Simulation summary

[r²SCAN+rVV10//rev-vdW-DF2] gaseous Ga2(C8H15N2)2(Et)4 in the saturated vapor over solid Ga2(C8H15N2)2(Et)4 (C8H15N2 has SMILES CCC(C)N=C1CCC[N-]1), molecular crystal, space group P21/c, 2 formula units per primitive cell, hypothetical packing copied from the Al analogue (remark: the same calculation in rev-vdW-DF2 missed its lab check on differences between like compounds; melting and decomposition are ignored): mole fraction at the temperature giving a vapor pressure of 1 Torr = 1.7e-05
[B3LYP-D4/C-PCM] fourth intermediate in the aqueous cleavage of the Ge-Sn bond of GeF3-SnH3 (a cluster model of GeSn) by HF, 3 further explicit waters, etchant at 1 mol/L, associative path; at this point: with the bond broken and a new group on the center: Ge–Sn_LG distance (LG: leaving group) = 5.550 angstrom, interatomic distance between Ge and O in the new bond = 1.792 angstrom, angle subtended at the central atom by the added group and the leaving group = 52 degrees
[PBEsol] fcc elemental rhodium, point defect O_i, in the lowest form on its migration path (remark: this method missed its lab check): isotropic elastic dipole (positive for lattice expansion) = 21.1 eV
[scalar-relativistic Hartree-Fock] an isolated pair of neutral P and K atoms, lowest electronic state found, head-on collision, by centre-of-mass energy (remark: not checked against measurements): internuclear separation at closest approach for E = 1 eV = 2.351 angstrom, internuclear separation at closest approach for E = 3 eV = 2.081 angstrom, internuclear separation at closest approach for E = 10 eV = 1.597 angstrom, internuclear separation at closest approach for E = 30 eV = 1.264 angstrom, internuclear separation at closest approach for E = 100 eV = 0.969 angstrom, internuclear separation at closest approach for E = 300 eV = 0.683 angstrom
[ωB97M-V//ωB97X-D3(BJ)] gaseous MoBr2(CO), name: dibromo(carbonyl)molybdenum: Mo 4d AO contribution to the excess-electron MO (optimized anion) = 64 %, C 2p AO contribution to the excess-electron MO (optimized anion) = 18 %, O 2p AO contribution to the excess-electron MO (optimized anion) = 16 %, root-mean-square radius of the excess electron's orbital at the optimized anion geometry = 1.6 angstrom
[CCSD(T) with measured sublimation enthalpies] reaction Mo(PhMe)2(g) + 6 CH3CH(CH3)OH(g) → Mo(s) + 6 CH3C(CH3)O(g) + 14/3 CH3CHCH2(g): ΔHr at 298 K = 2.01 eV
[LC-ωPBE-D3(BJ)/SMD//B3LYP-D4] cleavage by aqueous HCl of the Zr–N bond in a ZrF3-NHZr(OH)3 cluster modeling the oxidized surface of zirconium nitride, 3 further explicit waters, etchant at 1 mol/L, its parts already together, a path on which the metal first binds the new group (remark: this method missed its lab check; the metal has fewer neighbors than in many solids, so may react far more easily than its film; the metal may hold too few waters; ωB97M-V's barriers on metals are below measured ones; forms with a further bridge, which can be much lower, were left out): Gibbs free energy barrier at 25 °C (largest rise from the reactants or any preceding minimum) = 66.6 kJ/mol, log10 of the per-bond transition state theory rate in s⁻¹ at 25 °C with 1 M preformed etchant complex = 1.1
[RPBE//rev-vdW-DF2] Mo(NH)I2* dissociation to Mo(NH)I* and I* on the Mo/N termination of β-Mo2N(001) (remark: the program warned about an electronic state): intrinsic activation energy of the surface step, from the adsorbed reactant = 0.07 eV